Simulation summary

## orthorhombic Ga1 In1 La1 in Imma
r²SCAN results
plasma frequency: 3.62 eV
RMS Fermi velocity: 5.40 ×10⁵ m/s
product of resistivity and mean free path: 21.3 ×10⁻¹⁶ Ω m²
ω_p,min: 2.97 eV
largest intraband plasma frequency: 4.04 eV
product of bulk resistivity and mean free path (ρ_0λ) along the optimal axis: 17.0 ×10⁻¹⁶ Ω m²

## Zr5InSn3 in P63/mcm
r²SCAN results
plasma frequency: 2.57 eV
RMS Fermi velocity: 3.03 ×10⁵ m/s
product of resistivity and mean free path: 24.7 ×10⁻¹⁶ Ω m²
ω_p,min: 1.92 eV
largest intraband plasma frequency: 3.52 eV
product of bulk resistivity and mean free path (ρ_0λ) along the optimal axis: 15.0 ×10⁻¹⁶ Ω m²